Computed values

With r²SCAN+rVV10 shifted to the HSE06 gap, we obtain for Bi2Te2BrCl (space group P3m1) a zero-frequency electronic refractive index of 3.05, an optical dielectric constant of 9.31, a refractive index at 589 nm of 3.62, a Δn(λ → ∞) of 0.283, a birefringence Δn at 589 nm of 0.516 and a direct-transition absorption onset at α = 1 × 10⁴ cm⁻¹ of 2.04 eV.
Calculations on zircon-type ScAsO<sub>4</sub> with r²SCAN shifted to the HSE06 gap yield a zero-frequency electronic refractive index of 1.89, an optical dielectric constant of 3.57, a refractive index at 589 nm of 1.92, a Δn(λ → ∞) of 0.118, a birefringence Δn at 589 nm of 0.124 and an Abbe's number of 46.
With r²SCAN+U shifted to the HSE06 gap, we obtain for Ba2BiFeO6 (space group Fm-3m) a zero-frequency electronic refractive index of 2.41, an optical dielectric constant of 5.80, a refractive index at 589 nm of 2.78, a direct-transition absorption onset at α = 1 × 10⁴ cm⁻¹ of 2.18 eV, a calculated absorption onset energy minus bandgap of 1.06 eV and a direct-transition absorption onset at α = 10 × 10⁴ cm⁻¹ of 2.49 eV.
Calculations on monoclinic Tl<sub>2</sub>CdNpS<sub>4</sub> (space group No. 10) with r²SCAN+rVV10 shifted to the HSE06 gap yield a zero-frequency electronic refractive index of 2.76, an optical dielectric constant of 7.64, a refractive index at 589 nm of 3.10, a Δn(λ → ∞) of 0.153, a birefringence Δn at 589 nm of 0.181 and a direct-transition absorption onset at α = 1 × 10⁴ cm⁻¹ of 1.98 eV.